First-principles data

compound & system & theory & remark & migration energy barrier to a distance of 10 Å, referenced to the lowest site [eV] \\
\hline
interstitially incorporated Ir in amorphous Hf$_{2}$Si$_{2}$O$_{5}$N$_{2}$ & charge +1, mean over cells & r2SCAN+rVV10 on r2SCAN geometries & not checked against measurements; a learned potential made the glass; a lower path may be missing & 3.17 \\